Calculated properties

We ran SevenNet-l3i5 (machine-learned potential) on Hf1 O8 Ta2 Zr1 (space group #115) (remark: without LO-TO splitting) and found that its highest phonon wavenumber at q = 0 (without LO–TO splitting) is 595 cm-1.
We ran SevenNet-l3i5 (machine-learned potential) on α-quartz BeF2 and found that its lowest optical-branch frequency at the BZ center (negative for an imaginary mode) is 88.20 cm-1.
When Cd3 Pt3 Sb1 Sn1 (space group #6) is calculated with PET-OMat-S (machine-learned potential) (remark: without LO-TO splitting), the highest phonon wavenumber at q = 0 (without LO–TO splitting) is 183 cm-1.
We ran GFN1-xTB (tight binding) on h-BN ([11-20], [1-100] shear strain component = +1.12%) and found that its m_e* is 0.71 m0.